First-principles data

Si(111), with one OH on each top Si atom, ordered monolayer of the aminosilane C14H16F17NSi (O-H* + R-SiMe2(NMe2) → O-SiMe2R* + HNMe2, R = 1H,1H,2H,2H-perfluorodecyl), 2.23 molecules per nm², 2 per cell by rev-vdW-DF2 -> number of tail bonds in the gauche conformation 1 per cell, mean molecule–substrate bond count 1 per molecule, average Si–O bond length (molecule–surface) 1.66 Å
O interstitial near the Si(111) interface with SiO₂, 5.6 Å into the amorphous SiO2 from interface 2, bonded to 2 Si at charge 0, bonded to 2 Si at charge -2 by HISS (remark: one site in one model; shallow levels aren't counted; the defect moves or rebonds away from this site; its depth differs with its charge) -> most stable defect charge state with the Fermi energy at the top of the silicon valence band 0.00 e, defect charge state with the Fermi level at the Si conduction band edge -2 e